Task: estimate the r²SCAN+rVV10 result for N1 Sb1 Sr4 Te1 (Cmcm, no. 63) (at 300 K).
Answer: median phonon mean free path for heat conduction 24 nm, median group velocity v_g of the heat carriers 2.1 km/s and median lifetime of the phonons responsible for heat conduction 9.7 ps

Task: estimate the r2SCAN result for Bi2 O4 Pd1 (P4/ncc, no. 130) (at 600 K).
Answer: upper cut-off frequency enclosing 50% of the integrated spectral thermal conductivity κ(ω) 35 cm-1 and upper cut-off frequency enclosing 90% of the integrated spectral thermal conductivity κ(ω) 133 cm-1

Q: What does r²SCAN+rVV10 give for Ga1 Rh1 Se3 (Pnma, no. 62) (at 300 K)?
A: The upper cut-off frequency enclosing 50% of the integrated spectral thermal conductivity κ(ω) is 45 cm-1 and the upper cut-off frequency enclosing 90% of the integrated spectral thermal conductivity κ(ω) is 93 cm-1.

Q: What does r²SCAN with spin–orbit coupling give for electron carriers in Ba3 O6 W1 (R-3, no. 148)?
A: The thermopower S with 1e+18 carriers/cm³ at 300 K is -608 μV K⁻¹, the thermopower S with 1e+19 carriers/cm³ at 300 K is -410 μV K⁻¹, the thermopower S with 1e+20 carriers/cm³ at 300 K is -219 μV K⁻¹ and the thermopower S with 1e+21 carriers/cm³ at 300 K is -59 μV K⁻¹.

Task: estimate the HSE06 with spin–orbit coupling result for valence-band holes in Cu1 Mg1 Te3 Y1 (P21/m, no. 11).
Answer: thermopower S with 1e+18 carriers/cm³ at 300 K 407 μV K⁻¹, thermopower S with 1e+19 carriers/cm³ at 300 K 218 μV K⁻¹, thermopower S with 1e+20 carriers/cm³ at 300 K 82 μV K⁻¹ and thermopower S with 1e+21 carriers/cm³ at 300 K 12 μV K⁻¹

Task: estimate the r2SCAN result for As2 O6 Pb1 (P-31m, no. 162).
Answer: rms atomic displacement of lead per Cartesian direction at 0 K 0.036 Å, rms atomic displacement of arsenic per Cartesian direction at 0 K 0.033 Å and rms atomic displacement of oxygen per Cartesian direction at 0 K 0.053 Å

Task: estimate the r²SCAN+U result for ZnNi2F6 (P42/mnm) (at 300 K).
Answer: lattice thermal conductivity 11 W/(m·K), lattice thermal conductivity without isotope scattering 11 W/(m·K), polycrystalline lattice thermal conductivity (100 nm grain size) 7.9 W/(m·K), lattice thermal diffusivity α_L 3.5 mm²/s, isochoric heat capacity Cv 3.11 MJ/(m³ K) and heat-capacity-weighted anharmonic linewidth (% of frequency) 1.8

As measured, MnSiO3 (C2/c) has a bulk modulus of 88 GPa (clinopyroxene HP-C2/c, high-pressure phase).
Task: estimate the r²SCAN+U result for MnSiO3 (C2/c).
Answer: bulk modulus (K) 80 GPa

Task: estimate the r2SCAN result for Cu2 Hg1 S4 Si1 (I-42m, no. 121).
Answer: stiffness matrix element C11 109 GPa, stiffness matrix element C12 71.3 GPa, stiffness matrix element C13 67.2 GPa, stiffness matrix element C33 101 GPa, stiffness matrix element C44 39.4 GPa and stiffness matrix element C66 46.4 GPa

Task: estimate the HSE06 with spin–orbit coupling result for valence-band holes in Ag3 O8 P2 Sc1 (C2/m, no. 12) (remark: The holes are so heavy that they may hop rather than move in bands, which the calculation assumes).
Answer: peak τ-scaled power factor σS²/τ at 300 K 14 ×10¹⁰ W/(m K² s), peak τ-scaled power factor σS²/τ at 600 K 13 ×10¹⁰ W/(m K² s) and peak τ-scaled power factor σS²/τ at 900 K 10 ×10¹⁰ W/(m K² s)

Q: What does r²SCAN+rVV10 give for Ca2GeS4 (Pnma) (at 300 K)?
A: The phonon thermal conductivity along the a axis is 2.6 W/(m·K), the κ_lat (b axis) is 3.9 W/(m·K) and the κ_lat (c axis) is 4.7 W/(m·K).

Q: What does r2SCAN give for Cd1 O3 Se1 (Pnma, no. 62) (remark: without LO-TO splitting)?
A: The maximum zone-center phonon frequency (no LO-TO splitting) is 790 cm-1.

Q: What does HSE06 with spin–orbit coupling give for electron carriers in Ga1 In1 Se4 Zn1 (I-4, no. 82)?
A: The thermopower S with 1e+18 carriers/cm³ at 300 K is -258 μV K⁻¹, the thermopower S with 1e+19 carriers/cm³ at 300 K is -97 μV K⁻¹ and the thermopower S with 1e+20 carriers/cm³ at 300 K is -26 μV K⁻¹.

Q: What does r2SCAN give for BaNi2S4 (P21/m) (at 300 K)?
A: The phonon thermal conductivity along the a axis is 5.2 W/(m·K), the κ_lat (b axis) is 6.5 W/(m·K) and the κ_lat (c axis) is 3.3 W/(m·K).

Task: estimate the HSE06 with spin–orbit coupling result for holes in ZnBeO2 (I-42d).
Answer: thermopower S with 1e+18 carriers/cm³ at 600 K 790 μV K⁻¹, thermopower S with 1e+19 carriers/cm³ at 600 K 592 μV K⁻¹, thermopower S with 1e+20 carriers/cm³ at 600 K 397 μV K⁻¹ and thermopower S with 1e+21 carriers/cm³ at 600 K 219 μV K⁻¹

Task: estimate the PBEsol with spin–orbit coupling result for Pd1 Pt2 Sr2 (Immm, no. 71).
Answer: a-axis resistivity at 300 K 16 uOhm cm, resistivity ρ_b at T = 300 K 20 uOhm cm and c-axis resistivity at 300 K 32 uOhm cm

Task: estimate the r2SCAN result for LaRu2Ge2 (I4/mmm).
Answer: TCR at 300 K 0.36 % per K, resistivity ρ at T = 77 K 3.3 uOhm cm, 8 nm wire resistivity at 300 K along the best of three axes 21 uOhm cm, current-weighted average electron MFP ⟨ℓ⟩ at 300 K 9.3 nm, transport relaxation time τ_tr (Drude model, 300 K) 16 fs and electronic thermal conductivity from the Wiedemann–Franz law at 300 K 38 W/(m·K)

Q: What does r²SCAN+U give for Cl3 K1 Mn1 (P4/mbm, no. 127)?
A: The d_NN(Mn–Cl) is 2.53 Å and the d_NN(K–Cl) is 3.20 Å.

Q: What does r2SCAN give for Y6 Zn23 (Fm-3m, no. 225)?
A: The average on-site force constant of Y is 106 N/m and the average on-site force constant of Zn is 80 N/m.

Q: What does r2SCAN give for SiO2 (Cmc21)?
A: The d_NN(Si–O) is 1.60 Å.

Q: What does r²SCAN+rVV10 give for IO2F (P212121) (at 300 K)?
A: The third- to second-order force ratio F_3/F_2 in percent at classical thermal displacements is 15, the 4ph percentage of the scattering rate of heat-carrying modes is 9 and the percentage contribution of tunneling to thermal conductivity is 10.

Task: estimate the r²SCAN with spin–orbit coupling result for electron carriers in F3 I1 Sn2 (Cmcm, no. 63).
Answer: maximum PF/τ at 300 K with a Seebeck coefficient of at least 100 μV/K in magnitude 17 ×10¹⁰ W/(m K² s)

Task: estimate the r²SCAN+rVV10 result for Ge2 Sb2 Te5 (Cm, no. 8).
Answer: percentage change in lattice constant a for a volume change of 1% 0.49, Δb/b (%) per 1% ΔV/V 0.22 and percentage change in lattice constant c for a volume change of 1% 0.49

Task: estimate the HSE06 result for Mo2 O11 Pb1 Se2 (P-1, no. 2).
Answer: high-frequency dielectric constant 4.05, n 2.01, refractive index anisotropy (Δn) 0.327, reflectance R (hν < E_g) 0.113 and electronic dipole polarizability 28.0 Å³ per formula unit